Compound  Space group  Theory  Density of states within about 0.2 eV of the Fermi level [states/eV per atom]  Spin polarisation near the Fermi level [%]  Largest spin moment on one atom [μB]
tetragonal Co4Fe  I4/m, No. 87  WC  1.148  -75.46  2.703